entrance-channel complex of the gas-phase RuCl₂(CO)₃ + Si₂H₆ → Ru(SiH₃)Cl(CO)₃ + SiH₃Cl silylation, singlet; r2SCAN-D4//ωB97X-D3(BJ) (remark: not checked against measurements); 298 K enthalpy referenced to the isolated reactants -57.8 kJ mol⁻¹
molybdenum (100) surface, bare before adsorption, with 10.1 × 10¹⁴ F atoms/cm² adsorbed, removal of one surface atom as MoF4(g), 0.79 nm² surface cell; r2SCAN+rVV10 (remark: not checked against measurements; an upper bound; r2SCAN+rVV10's magnetism here may be an artefact); E$_{removal}$ (easiest site found, any ligands from the surface) 6.95 eV